DFT results

| crystal | symmetry | method | result |
|---|---|---|---|
| ThSe2Cl2 | C2/m | r2SCAN+rVV10 | in-plane electron mass 0.47 m₀; n-type DOS effective mass 2.0 m₀; N_c at 300 K 7.1e+19 per cm³; energy separation to the next conduction band 0.77 eV; m_h 1.3 m₀; in-plane hole effective mass m*_h,∥ 2.0 m₀ |
| BaHTe | R3m | r2SCAN+rVV10 | m_h* (ab plane) 2.1 m₀; m*_h,∥c 0.31 m₀ |